DFT results

Q: What does r2SCAN give for complex of one oxygen vacancy and 2 fluorine atoms near the a-SiO2/a-InGaZnO4 interface (3.1 Å into the amorphous InGaZnO4 from interface 2) (remark: one site in one model; a lower structure may be missing; not checked against measurements)?
A: The binding energy (positive if bound) relative to 2 separate atoms of interstitial F 5.1 Å into the amorphous InGaZnO4, Fermi level at the VBM of amorphous InGaZnO4 is 2.96 eV.